Ca2NiPtSn4 [Amm2]
functional: r2SCAN
B0: 68 GPa

Cl2 F1 N3 Sr6 [P-3m1]
functional: HSE06
computed direct band gap: 2.92 eV
computed electronic band gap Eg with SOC included: 2.76 eV

I5 Pt1 Rb2 [Cmmm]
functional: r2SCAN+rVV10
450 nm reflectance: 10 %
550 nm reflectance: 20 %
633 nm reflectance: 27 %
650 nm reflectance: 32 %

Fe1 Ir5 Nb2 [Amm2]
functional: r2SCAN
mean atoms-in-molecules (AIM) basin volume for Nb: 11.5 Å^3
mean atoms-in-molecules (AIM) basin volume for Fe: 10.6 Å^3
mean atoms-in-molecules (AIM) basin volume for Ir: 16.7 Å^3

Ir1 La6 S5 [C2/m]
functional: r2SCAN+rVV10
avg. Bader charge (La): 1.60 e
avg. Bader charge (Ir): -2.04 e
avg. Bader charge (S): -1.51 e

Cu1 Pt2 Si2 Y1 [P-3m1]
functional: r2SCAN
ε2 at 0.5 eV excluding the intraband (Drude) term: 40
ε2 at 0.75 eV excluding the intraband (Drude) term: 19
ε2 at 1 eV excluding the intraband (Drude) term: 15
ε2 at 1.25 eV excluding the intraband (Drude) term: 16
ε2 at 1.5 eV excluding the intraband (Drude) term: 12
ε2 at 2 eV excluding the intraband (Drude) term: 10

C2 In1 Nb4 Sb1 [P-6m2]
functional: r2SCAN
abs. cross section per particle volume (small sphere in water, 400–700 nm): 12 μm²/μm³
abs. cross section per particle volume (small sphere in water, 700–1350 nm): 5.2 μm²/μm³

In3 Pd1 Y1 [Pnma]
functional: r2SCAN
Y 4d projected DOS at the Fermi level (states/eV per Y atom): 0.77
Pd 4d projected DOS at the Fermi level (states/eV per Pd atom): 0.16
In 5s projected DOS at the Fermi level (states/eV per In atom): 0.043
In 5p projected DOS at the Fermi level (states/eV per In atom): 0.29

Ba1 La1 Sn3 [Cmcm]
functional: r2SCAN
real part of the dielectric constant at a wavelength of 633 nm: 4.2
absorptive part ε2 of the complex permittivity for 633 nm light: 15

Ho2Ni2Pb [Cmmm]
functional: r2SCAN
formation energy: -0.56 eV atom⁻¹

NbPOCl8 [Pnma]
functional: r2SCAN+rVV10
number of 4d electrons per niobium atom in filled states: 2.9
centre of gravity of the occupied Nb 4d states with respect to the top of the valence band: -2.87 eV
number of 3p electrons per phosphorus atom in filled states: 1.4
centre of gravity of the occupied P 3p states with respect to the top of the valence band: -6.04 eV
number of 2p electrons per oxygen atom in filled states: 4.9
centre of gravity of the occupied O 2p states with respect to the top of the valence band: -3.83 eV

Cr1 Cu1 K2 S4 [Fddd]
functional: r2SCAN+rVV10
plasma frequency ωp: 0.99 eV
rms Fermi velocity ⟨v_F²⟩^(1/2): 1.33 ×10⁵ m/s
figure of merit ρ0λ: 77.0 ×10⁻¹⁶ Ω m²
ħω_p,min: 0.25 eV
ωp,max: 1.46 eV
product of bulk resistivity and mean free path (ρ0λ) along the optimal axis: 37.3 ×10⁻¹⁶ Ω m²

Ag1 Cu1 In2 Se4 [I-4]
functional: r2SCAN+rVV10
Ag-site Vzz: -0.27 ×10²¹ V/m²
ηQ(Ag): 0.00
Cu-site Vzz: 0.97 ×10²¹ V/m²
ηQ(Cu): 0.00
abs(CQ) for Cu: 5.14 MHz
highest Cu NQR frequency: 2.57 MHz

Fe1 Hf1 Ti1 [Imma]
functional: r2SCAN
mean atoms-in-molecules (AIM) basin volume for Hf: 17.2 Å^3
mean atoms-in-molecules (AIM) basin volume for Ti: 12.9 Å^3
mean atoms-in-molecules (AIM) basin volume for Fe: 19.1 Å^3

Ni1 Ti1 Zn2 [I4/mmm]
functional: r2SCAN
density of states at the Fermi energy: 0.45 per eV per atom

As4 La2 Ni1 Pt3 [P-4m2]
functional: r2SCAN
La 5d projected DOS at the Fermi level (states/eV per La atom): 0.25
La 4f projected DOS at the Fermi level (states/eV per La atom): 0.066
Ni 3d projected DOS at the Fermi level (states/eV per Ni atom): 0.61
Pt 5d projected DOS at the Fermi level (states/eV per Pt atom): 0.18
As 4s projected DOS at the Fermi level (states/eV per As atom): 0.022
As 4p projected DOS at the Fermi level (states/eV per As atom): 0.21